Calculated properties

transition-state theory on r2SCAN+rVV10 (no better than guessing on published processes) gives the initial uptake of MoO2Cl2 after the inhibitor 3-hexyne (100 Pa; a layer with a one-molecule gap in each cell wherever it stays) on bare Mo(110) versus amorphous TiO2 with 4.1 OH per nm² (precursor at 10 Pa) (remark: this method missed its lab check on sticking probabilities; first steps on ideal surfaces, not a film's selectivity; one patch of a glass that a learned potential made; this approach missed its lab check on selectivity; uptake on Mo(110) may be too high; uptake on TiO2 is rough) a log10 of the uptake rate on Mo(110) over that on TiO2 (250 °C) of 0.0, a log10 of the uptake rate on Mo(110) over that on TiO2 (400 °C) of 0.0 and a log10 of the uptake rate on Mo(110) over that on TiO2 (550 °C) of 0.1.